Simulation summary

formula  space group  method  result
Hg3CrO5  Pca2_1  r²SCAN+U  Hg 5d orbital occupancy per atom 9.8; mercury 5d band centre (filled states only, valence band top at zero) -5.24 eV; Cr 3d orbital occupancy per atom 3.9; chromium 3d band centre (filled states only, valence band top at zero) -4.09 eV; O 2p orbital occupancy per atom 4.8; oxygen 2p band centre (filled states only, valence band top at zero) -2.68 eV
Ru5GaAl6  Immm  r2SCAN  Ru 4d orbital occupancy per atom 7.7; occupied Ru 4d band center relative to the Fermi level -2.52 eV; Ga 4s orbital occupancy per atom 1.0; occupied Ga 4s band center relative to the Fermi level -7.48 eV; Ga 4p orbital occupancy per atom 2.2; occupied Ga 4p band center relative to the Fermi level -4.72 eV
Cr2TiSe6  C2/m  r²SCAN+rVV10  Cr 3d orbital occupancy per atom 4.8; occupied Cr 3d band center relative to the Fermi level -1.95 eV; Ti 3d orbital occupancy per atom 2.7; occupied Ti 3d band center relative to the Fermi level -2.56 eV; Se 4p orbital occupancy per atom 4.4; occupied Se 4p band center relative to the Fermi level -2.57 eV
CuAuSb  F-43m  r2SCAN  Sb 5p orbital occupancy per atom 3.6; occupied Sb 5p band center relative to the Fermi level -3.78 eV
Rb2KVS4  Pmmn  r²SCAN+rVV10  Rb 4p orbital occupancy per atom 6.0; rubidium 4p band centre (filled states only, valence band top at zero) -10.21 eV; K 3p orbital occupancy per atom 6.0; potassium 3p band centre (filled states only, valence band top at zero) -13.92 eV; V 3d orbital occupancy per atom 3.7; vanadium 3d band centre (filled states only, valence band top at zero) -2.41 eV
NiV2O4(SeO3)2  P-1  r²SCAN+U  O 2p orbital occupancy per atom 4.8; oxygen 2p band centre (filled states only, valence band top at zero) -2.92 eV
Nb2NiB2  Cmmm  r2SCAN  Nb 4d orbital occupancy per atom 4.2; occupied Nb 4d band center relative to the Fermi level -3.11 eV; Ni 3d orbital occupancy per atom 8.7; occupied Ni 3d band center relative to the Fermi level -2.12 eV; B 2p orbital occupancy per atom 2.5; occupied B 2p band center relative to the Fermi level -4.56 eV
VMoNi6  Pmm2  r2SCAN  V 3d orbital occupancy per atom 3.9; occupied V 3d band center relative to the Fermi level -2.54 eV; Mo 4d orbital occupancy per atom 5.4; occupied Mo 4d band center relative to the Fermi level -3.50 eV; Ni 3d orbital occupancy per atom 8.8; occupied Ni 3d band center relative to the Fermi level -2.34 eV
C16H17ClN4OS  P-1  r²SCAN+rVV10  C 2p orbital occupancy per atom 2.7; carbon 2p band centre (filled states only, valence band top at zero) -5.19 eV; H 1s orbital occupancy per atom 0.7; hydrogen 1s band centre (filled states only, valence band top at zero) -5.85 eV; O 2p orbital occupancy per atom 4.7; oxygen 2p band centre (filled states only, valence band top at zero) -3.77 eV
Ag2MnSnS4  I-42m  r2SCAN  Sn 5p orbital occupancy per atom 1.9; S 3p orbital occupancy per atom 4.9; sulfur 3p band centre (filled states only, valence band top at zero) -3.16 eV
La3Ni2In7  Cmmm  r2SCAN  In 5s orbital occupancy per atom 1.1; occupied In 5s band center relative to the Fermi level -5.42 eV; In 5p orbital occupancy per atom 2.0; occupied In 5p band center relative to the Fermi level -2.26 eV
Zr2PdZn  I4/mmm  r2SCAN  Zr 4d orbital occupancy per atom 3.2; occupied Zr 4d band center relative to the Fermi level -1.81 eV; Pd 4d orbital occupancy per atom 9.2; occupied Pd 4d band center relative to the Fermi level -3.58 eV; Zn 3d orbital occupancy per atom 9.9; occupied Zn 3d band center relative to the Fermi level -7.22 eV
MgZnMnSiO6  Cmce  r²SCAN+U  Zn 3d orbital occupancy per atom 9.9; zinc 3d band centre (filled states only, valence band top at zero) -4.34 eV; Mn 3d orbital occupancy per atom 4.8; manganese 3d band centre (filled states only, valence band top at zero) -3.59 eV; Si 3p orbital occupancy per atom 0.9; silicon 3p band centre (filled states only, valence band top at zero) -4.59 eV
Ba2FeAs2  Ibam  r²SCAN+rVV10  As 4p orbital occupancy per atom 4.7; occupied As 4p band center relative to the Fermi level -2.38 eV
YFeSn3  Amm2  r2SCAN  Y 4d orbital occupancy per atom 2.2; occupied Y 4d band center relative to the Fermi level -2.24 eV; Fe 3d orbital occupancy per atom 6.8; occupied Fe 3d band center relative to the Fermi level -2.64 eV; Sn 5s orbital occupancy per atom 1.5; occupied Sn 5s band center relative to the Fermi level -7.42 eV
KHgMnCl5  C2/c  r²SCAN+U+rVV10  K 3p orbital occupancy per atom 6.0; potassium 3p band centre (filled states only, valence band top at zero) -11.80 eV; Hg 5d orbital occupancy per atom 10; mercury 5d band centre (filled states only, valence band top at zero) -5.47 eV; Mn 3d orbital occupancy per atom 5.2; manganese 3d band centre (filled states only, valence band top at zero) -2.42 eV
Ca2CoIr3Ga4  P-4m2  r2SCAN  Co 3d orbital occupancy per atom 7.8; occupied Co 3d band center relative to the Fermi level -1.94 eV; Ir 5d orbital occupancy per atom 8.3; occupied Ir 5d band center relative to the Fermi level -2.52 eV; Ga 4s orbital occupancy per atom 1.3; occupied Ga 4s band center relative to the Fermi level -6.98 eV
Cu3AsSe2S2  Fmm2  r2SCAN  Cu 3d orbital occupancy per atom 9.7; occupied Cu 3d band center relative to the Fermi level -2.42 eV; As 4s orbital occupancy per atom 1.6; occupied As 4s band center relative to the Fermi level -12.69 eV; As 4p orbital occupancy per atom 2.8; Se 4p orbital occupancy per atom 4.6
La2Rh2Cu  Immm  r2SCAN  La 5d orbital occupancy per atom 2.2; occupied La 5d band center relative to the Fermi level -2.53 eV; La 4f orbital occupancy per atom 0.2; occupied La 4f band center relative to the Fermi level -2.10 eV; Rh 4d orbital occupancy per atom 8.4; occupied Rh 4d band center relative to the Fermi level -2.46 eV
FeCr2TiO6  P1  r²SCAN+U  O 2p orbital occupancy per atom 5.0; oxygen 2p band centre (filled states only, valence band top at zero) -4.60 eV
Pb2V3O9  Cc  r²SCAN+U  Pb 6s orbital occupancy per atom 1.9; lead 6s band centre (filled states only, valence band top at zero) -6.22 eV; Pb 6p orbital occupancy per atom 0.8; lead 6p band centre (filled states only, valence band top at zero) -4.30 eV; V 3d orbital occupancy per atom 2.9; vanadium 3d band centre (filled states only, valence band top at zero) -4.13 eV
LuCu6O8  Fm-3m  r2SCAN  O 2p orbital occupancy per atom 5.1; occupied O 2p band center relative to the Fermi level -4.15 eV
PtAgSb6  C2/m  r²SCAN+rVV10  Sb 5p orbital occupancy per atom 3.3; occupied Sb 5p band center relative to the Fermi level -3.46 eV
Ge  Pbcm  r2SCAN  Ge 4s orbital occupancy per atom 1.3; germanium 4s band centre (filled states only, valence band top at zero) -8.77 eV; Ge 4p orbital occupancy per atom 2.7; germanium 4p band centre (filled states only, valence band top at zero) -3.28 eV